DFT results

- Na2ZnSnSe4 in I-42m, I-42m order with 33% unlike pairs: MACE-MPA-0 (machine-learned potential) relative energy vs. the I-42m ordering with 100% heteroatomic pairs 35.38 meV per atom
- K2CdSiTe4 in I-42m, No. 121, ordered I-42m structure with 33% unlike-atom pairs: r²SCAN relative energy vs. the I-42m ordering with 100% heteroatomic pairs 80.38 meV per atom